Computed values

freestanding (101)-oriented ZrO2 thin film 8 cation layers thick, cut from the ferroelectric orthorhombic Pca2_1 phase, polar direction c, strained +1.5% along both in-plane directions, no surface passivation | r²SCAN+rVV10 (remark: the same calculation in HSE06 missed its lab check; it may have no barrier to the lower form; only metastable; the k-mesh can miss a band edge) | ionisation energy I from bulk E_v at the surface with positive bound charge: 5.87 eV | ionization energy from the bulk VBM at the negative polar surface: 7.13 eV
freestanding (101)-oriented HfO2 thin film 8 cation layers thick, cut from the ferroelectric orthorhombic Pca2_1 phase, polar axis: c, adsorbed H2O: 1 per face, cell area: 36 Å² | one-shot HSE06 on r²SCAN+rVV10 orbitals and geometries (remark: not checked against measurements; it may have no barrier to the lower form; sensitive to the arrangement of H; only metastable; the k-mesh can miss a band edge) | ionization potential E_vac − E_VBM at the positively polarized surface: 5.63 eV | IE of the P⁻ face: 7.90 eV | depth of the conduction band minimum below the vacuum level of the positive polar face: 1.26 eV | P− surface electron affinity: 3.53 eV | calculated bandgap (counting any surface states): 4.4 eV
freestanding (100)-oriented Hf0.5Zr0.5O2 thin film 6 cation layers thick, cut from the ferroelectric orthorhombic Pca2_1 phase, polar direction c, Hf/Zr/Hf/Zr plane sequence, each surface loses 2 O and gains as many NH per 26 Å² cell | one-shot HSE06 on r²SCAN+rVV10 orbitals and geometries (remark: not checked against measurements; sensitive to the arrangement of H; the k-mesh can miss a band edge) | ionization potential E_vac − E_VBM at the positively polarized surface: 5.87 eV | IE of the P⁻ face: 6.04 eV | depth of the conduction band minimum below the vacuum level of the positive polar face: 1.70 eV | P− surface electron affinity: 1.87 eV | calculated bandgap (counting any surface states): 4.2 eV